DFT results

## K3YF6 in P21/c
DFT (PBEsol) results
remark: the highest of several in any direction
long-wavelength LO phonon frequency ωLO: 463 cm^-1

## monoclinic zirconium trisulfide (ZrS3) in P21/m
revPBE results
remark: the highest of several in any direction
long-wavelength LO phonon frequency ωLO: 525 cm^-1

## zircon-type thulium phosphate
BLYP results
remark: the highest of several in any direction
long-wavelength LO phonon frequency ωLO: 1122 cm^-1

## powellite (calcium molybdate)
DFT (PBE) results
remark: the highest of several in any direction
long-wavelength LO phonon frequency ωLO: 883 cm^-1

## α-molybdenum trioxide
BLYP results
remark: it relaxed far from the starting structure; the highest of several in any direction
long-wavelength LO phonon frequency ωLO: 1004 cm^-1

## wurtzite CdSe in P63mc
revPBE results
remark: the highest of several in any direction
long-wavelength LO phonon frequency ωLO: 185 cm^-1
experimental value: zone-centre LO phonon 213 cm⁻¹ (wurtzite, A1, Raman)

## alpha-chromia
DFT (PBEsol) results
remark: the highest of several in any direction
long-wavelength LO phonon frequency ωLO: 667 cm^-1

## orthorhombic cesium sulfate
DFT-LDA results
remark: the highest of several in any direction
long-wavelength LO phonon frequency ωLO: 1154 cm^-1

## perovskite potassium copper fluoride in I4/mcm
revPBE+D3 results
remark: the highest of several in any direction
long-wavelength LO phonon frequency ωLO: 468 cm^-1

## Co3O4 in Fd-3m
r2SCAN+rVV10 results
remark: the highest of several; with HSE06's ε∞
long-wavelength LO phonon frequency ωLO: 718 cm^-1

## stannite-type copper cobalt tin sulfide
r2SCAN+D4 results
remark: the highest of several in any direction; with PBEsol+U's ε∞
long-wavelength LO phonon frequency ωLO: 351 cm^-1

## beta-triniobium octabromide
r2SCAN+D4 results
remark: the highest of several in any direction; with PBEsol+U's ε∞
long-wavelength LO phonon frequency ωLO: 301 cm^-1

## cubic europium(II) fluoride (EuF2) in Fm-3m
PBE+D3 results
remark: the same as its TO mode, since it is a metal in this method
long-wavelength LO phonon frequency ωLO: 169 cm^-1
experimental value: zone-centre LO phonon 347 cm⁻¹ (fluorite, 298 K)

## double perovskite barium magnesium tungstate
RPBE results
remark: the highest of several
long-wavelength LO phonon frequency ωLO: 655 cm^-1

## monoclinic Ga2S3 in Cc
r2SCAN+D3 results
remark: the highest of several in any direction
long-wavelength LO phonon frequency ωLO: 436 cm^-1
experimental value: Ga2S3 (γ, F-43m): zone-centre LO phonon 10.8 THz (298 K, infrared reflectivity)

## zircon-type holmium phosphate
r2SCAN+D3 results
remark: the highest of several in any direction
long-wavelength LO phonon frequency ωLO: 1195 cm^-1